Q: What does r²SCAN's bands fitted to HSE06's (with spin-orbit coupling) give for ThGeO4 (No. 141)?
A: The band gap of the bands used, in HSE06 with spin-orbit coupling is 5.73 eV.

Q: What does r²SCAN+rVV10 give for GaSiS3 (No. 162)?
A: The lattice thermal conductivity in r2SCAN with dispersion forces at 300 K in the best direction is 4.4 W/(m K).

Q: What does HSE06 give for chalcopyrite CdSiAs2 (No. 122) (temperature: 300)?
A: The lattice thermal conductivity in its best direction at 300 K by the Boltzmann equation in HSE06 is 8.71 W/(m K), the mean lattice thermal conductivity with one isotope of each element at 300 K by the Boltzmann equation in HSE06 is 8.57 W/(m K), the share of the heat-carrying phonons' scattering that is by four-phonon collisions at 300 K by the Boltzmann equation in HSE06 is 13.0 %, the free path beyond which half of the heat is carried at 300 K by the Boltzmann equation in HSE06 is 270.7 nm, the lattice thermal conductivity along a at 300 K by the Boltzmann equation in HSE06 is 8.71 W/(m K) and the lattice thermal conductivity along b at 300 K by the Boltzmann equation in HSE06 is 8.71 W/(m K).

Q: What does r²SCAN+rVV10 give for a (201)-oriented surface of Y4C5 (No. 55)?
A: The surface energy is 1.23 J/m2.

Q: What does Boltzmann equation in r²SCAN give for AlBa3As3 (No. 64)?
A: The share of the lattice thermal conductivity that is tunnelling between modes at 300 K by the Boltzmann equation in r2SCAN is 15.49 %, the ratio of the best direction's lattice thermal conductivity to the worst's at 300 K by the Boltzmann equation in r2SCAN is 1.11, the lattice thermal conductivity in its worst direction at 300 K by the Boltzmann equation in r2SCAN is 0.98 W/(m K), the mean width of the phonons, as a share of their frequency, at 300 K by the Boltzmann equation in r2SCAN is 2.38 % and the mean lattice thermal conductivity in r2SCAN at 300 K is 1.04 W/(m K).

Q: What does r²SCAN+rVV10 give for Sn3NiY3 (No. 12)?
A: The bulk modulus is 81 GPa.

Task: estimate the HSE06 result for bixbyite In2O3 (Ia-3).
Answer: calculated band gap 2.63 eV
When it is measured, the band gap is 2.8 eV (indirect).

Q: What does PBE0 give for ZrHf2GeO8 (No. 121)?
A: The electronic permittivity is 4.33, the lowest optical vibration at Γ is 85 cm⁻¹ and the highest vibration at Γ, with the longitudinal shift is 806 cm⁻¹.

Q: What does the bands' velocities (r²SCAN, with PBEsol's spin-orbit correction) give for Hf3Si2 (No. 127)?
A: The plasma energy in r2SCAN, with any correction for spin-orbit coupling is 3.44 eV.

Task: estimate the Boltzmann transport with scattering in proportion to the density of states (r²SCAN's bands fitted to HSE06's, with spin-orbit coupling) result for SnCdP2 chalcopyrite (temperature: 600, bands: hse06, doping: 21).
Answer: Seebeck coefficient with 10²¹ holes per cm³ at 600 K, with scattering in proportion to the density of states 45 μV/K

Q: What does linear response in r²SCAN give for ZrYB4 (No. 191)?
A: The electron-phonon coupling λ is 0.28.

Q: What does HSE06 give for FeIrO4 (I41md)?
A: The calculated band gap is 0.57 eV.

Task: estimate the r²SCAN+rVV10 result for In3BiTe2 (No. 164).
Answer: energy of formation -0.27 eV/atom

Task: estimate the r²SCAN result for Ru3Tc (No. 194).
Answer: bulk modulus 338 GPa

Q: What does r²SCAN+U give for CuNaRb2F6 (No. 225)?
A: The bulk modulus is 49 GPa.

Q: What does the Bethe-Salpeter equation for an X-ray absorption spectrum (on r²SCAN's bands) give for LiC2O2 (No. 12)?
A: The cross-section at the first peak of the C K edge by the Bethe-Salpeter equation is 5.70 Mb.